First-principles data

Formula	Symmetry	System	Functional	Remark	Surface energy [J/m²]
BaMgSnAs2	Cmc21	(100) surface, 6.8 Å film	r²SCAN	doubtful: it includes the strain energy of another functional's geometry	0.60
(10-10)-oriented Sr5Mg surface	P-62m, hexagonal	slab thickness = 12.1 Å	PET-OMat-S (machine-learned potential)	-	0.31